Computed values

Q: What does r2SCAN give for ZrPtSn [F-43m]?
A: The ρ is 10.37 g/cc, the energy relative to the most stable decomposition products is -267 meV atom⁻¹ and the cohesion energy is 6.03 eV/atom.

Task: estimate the HSE06 result for Ag2CuTaTe4 [P-42m].
Answer: theoretical min. direct gap 2.23 eV

Q: What does r2SCAN+rVV10 give for KNaAl2Se4 [P4/mcc] (remark: without LO-TO splitting)?
A: The highest optical phonon frequency at Γ is 436 cm⁻¹.

Q: What does r2SCAN give for matlockite-type bismuth oxybromide?
A: The ρ is 7.69 g/cc, the energy relative to the most stable decomposition products is -67 meV atom⁻¹ and the cohesion energy is 3.39 eV/atom.
As measured, it has a density of 8.082 g/cm³ (tetragonal, 288 K).

Task: estimate the r2SCAN+rVV10 result for NiNbTe5 [Cmcm].
Answer: plasma frequency maximized over polarization directions 4.05 eV and mean in-plane plasma energy ħω_p 3.47 eV

Task: estimate the r2SCAN+rVV10 result for Th2N2ClF [P4/nmm].
Answer: magnetization M 0.00 μB/atom

Q: What does r2SCAN give for BaSn(BO3)2 [R-3]?
A: The position of the strongest Raman peak above 50 cm⁻¹ is 405 cm⁻¹, the absolute Raman efficiency of the dominant line at wavenumbers greater than 50 cm⁻¹ is 93.6 10⁻⁹ per cm and steradian, the differential Raman cross-section per unit volume summed over all non-LO lines above 50 cm⁻¹ is 168.0 10⁻⁹ per cm and steradian and the Raman peak area ratio A_strongest/A_total for non-LO modes above 50 cm⁻¹ is 56 %.

Task: estimate the PBEsol result for K3ZnGa8 [I-4m2].
Answer: E_f -0.15 eV/atom

Q: What does r2SCAN with independent particles and HSE06's gap, where absorption reaches 1 per μm give for tin monoxide [P2_1/c] (remark: by direct transitions alone, 0.48 eV above the indirect gap)?
A: The photon energy at α = 1 × 10⁴ cm⁻¹ is 2.58 eV.

Task: estimate the a learned potential, at 300 K with vibrations, on a structure that the potential relaxed and DFT didn't result for MoZn9 [R3m].
Answer: vibrationally corrected equilibrium volume at 300 K (machine learning interatomic potential) 14.93 Å³/atom

Q: What does r2SCAN give for MgPd2Tl [Fm-3m]?
A: The magnetization M is 0.00 μB/atom.

Task: estimate the PBEsol result for CaTaN2 [P6_3/mmc] (wavelength: 555, thickness: 200).
Answer: absolute reflectance anisotropy between polarizations at 555 nm 8 points

Task: estimate the r2SCAN result for CaMg2Cd2 [P4/mbm].
Answer: ρ 4.26 g/cc, energy relative to the most stable decomposition products 91 meV atom⁻¹, cohesion energy 1.66 eV/atom and DOS(E_F) 0.44 per eV per atom

Q: What does HSE06 give for GaBrCl [C2/m]?
A: The theoretical min. direct gap is 4.01 eV.

Q: What does r2SCAN give for Li2CdSe2 [R3m]?
A: The E_f is -1.14 eV/atom.

Task: estimate the HSE06+D3 result for AgSbPoI2 [R3m].
Answer: E_f -0.19 eV/atom

Task: estimate the r2SCAN result for CoCuBe2 [Fm-3m].
Answer: ρ 6.45 g/cc, cohesion energy 4.23 eV/atom and DOS(E_F) 0.23 per eV per atom

Task: estimate the r2SCAN result for CsCl-type CaHg [Pm-3m].
Answer: ρ 7.55 g/cc, energy relative to the most stable decomposition products -74 meV atom⁻¹, cohesion energy 1.88 eV/atom and DOS(E_F) 0.54 per eV per atom

Task: estimate the evGW0 result for antimony trisulfide [P2_1/m].
Answer: theoretical band gap 1.59 eV
Measurements on Sb2S3 (antimonite, Pnma) find a band gap of 1.7 eV.

Q: What does Boltzmann equation in PET-MAD, on a structure that the potential relaxed and DFT didn't give for Ba3ZrSiSe7 [P63] (temperature: 300)?
A: The orientationally averaged κ_ph at T = 300 K from the BTE with MLIP force constants is 0.68 W/(m·K), the largest eigenvalue of the κ_l tensor at 300 K (MLIP + BTE) is 1.01 W/(m·K), the LTC in the most thermally resistive direction at 300 K from the phonon Boltzmann equation with MLIP force constants is 0.51 W/(m·K), the lattice thermal conductivity anisotropy ratio κ_max/κ_min at 300 K (BTE, machine-learned potential) is 1.98, the mean lattice contribution to the thermal conductivity at 300 K with all elements monoisotopic (Boltzmann equation, machine-learnt potential) is 0.70 W/(m·K) and the mean ratio of phonon linewidth to phonon frequency at 300 K from the Boltzmann equation with MLIP force constants is 4.5 %.

Task: estimate the r2SCAN result for Mn2Fe2N [P4/mmm].
Answer: transport spin polarisation P_t 1 %, minimum plasma frequency over all directions 3.45 eV, plasma frequency maximized over polarization directions 3.90 eV, resistivity × mean free path (ρλ) 14.2 10⁻¹⁶ Ω m², ρ × λ (best axis) 13.6 10⁻¹⁶ Ω m² and resistivity times electron mean free path along the axis where the product is largest 15.5 10⁻¹⁶ Ω m²

Q: What does r2SCAN+rVV10 give for NaCa2N [R-3m]?
A: The lowest of the three principal plasma energies is 1.05 eV, the solar absorption efficiency of a flat surface is 47 %, the plasmonic figure of merit −ε′/ε″ at 1550 nm is 2.77, the optical reflectivity at a wavelength of 1550 nm is 78 %, the luminous transmittance in daylight (10 nm film) is 62 % and the absolute reflectance anisotropy between polarizations at 1550 nm is 50 points.

Task: estimate the a learned potential, quasi-harmonic to first order, on a structure that the potential relaxed and DFT didn't result for Y4Sn3 [I-43d].
Answer: MLIP-predicted CLTE at T = 300 K, averaged over the three axes 10.0 ppm/°C, average coefficient of linear thermal expansion between 300 and 1000 K from a machine-learned interatomic potential 10.3 ppm/°C, average Grüneisen parameter at 300 K from a machine-learning potential 1.43, constant-volume temperature derivative of pressure at 300 K from a machine-learned force field 2.05 MPa/K, α_a(300 K) from a machine-learned interatomic potential 10.0 ppm/°C and linear thermal expansivity parallel to b at T = 300 K (machine-learned force field) 10.0 ppm/°C

Task: estimate the r2SCAN+rVV10 result for K4OBr2 [C2/m].
Answer: magnetization M 0.00 μB/atom

Q: What does PBEsol give for rocksalt tantalum carbide [Fm-3m]?
A: The phonon contribution to the resistivity at T = 300 K along the best-conducting axis is 14.77 μΩ-cm, the ratio of the resistivity along the least conductive direction to that along the most conductive is 1.00 and the resistivity of a square wire of width 8 nm at 300 K is 19.5 μΩ-cm.

Task: estimate the r2SCAN result for wurtzite-derived Zn3MoN4.
Answer: hole effective mass in the heaviest direction 2.02 m_0, VB1–VB2 splitting at the VBM 0.46 eV, minimum CB to CB+1 separation ΔE_min around the CBM 0.00 eV, closest approach in energy of the top valence band to the next lower band around the VBM 0.39 eV, average effective mass of the heavier carrier 1.96 m_0 and ⟨m*⟩(heavier carrier)/⟨m*⟩(lighter carrier) 1.16

Task: estimate the PBEsol result for RbBO2 [Fd-3m].
Answer: magnetization M 0.00 μB/atom

Q: What does r2SCAN give for NaAlSn [P4/nmm]?
A: The E_f is -0.18 eV/atom.

Task: estimate the r2SCAN result for HfSnO4 [P2_12_12].
Answer: ρ 8.29 g/cc, energy relative to the most stable decomposition products 37 meV atom⁻¹ and cohesion energy 6.30 eV/atom

Task: estimate the r2SCAN+rVV10 result for Ba2CaI6 [Immm].
Answer: theoretical band gap 3.46 eV

Task: estimate the r2SCAN result for C15 ThRu2.
Answer: solar absorption efficiency of a flat surface 33 %, plasmonic figure of merit −ε′/ε″ at 633 nm 0.09, optical reflectivity at a wavelength of 633 nm 60 %, luminous transmittance in daylight (10 nm film) 16 %, absolute reflectance anisotropy between polarizations at 633 nm 0 points and second-highest principal plasma energy divided by the highest 1

Q: What does Boltzmann equation in PET-MAD, on a structure that the potential relaxed and DFT didn't give for LiYZnN2 [P3m1] (temperature: 300)?
A: The orientationally averaged κ_ph at T = 300 K from the BTE with MLIP force constants is 11.32 W/(m·K), the largest eigenvalue of the κ_l tensor at 300 K (MLIP + BTE) is 11.49 W/(m·K), the LTC in the most thermally resistive direction at 300 K from the phonon Boltzmann equation with MLIP force constants is 10.97 W/(m·K), the lattice thermal conductivity anisotropy ratio κ_max/κ_min at 300 K (BTE, machine-learned potential) is 1.05, the mean lattice contribution to the thermal conductivity at 300 K with all elements monoisotopic (Boltzmann equation, machine-learnt potential) is 11.74 W/(m·K) and the mean ratio of phonon linewidth to phonon frequency at 300 K from the Boltzmann equation with MLIP force constants is 1.9 %.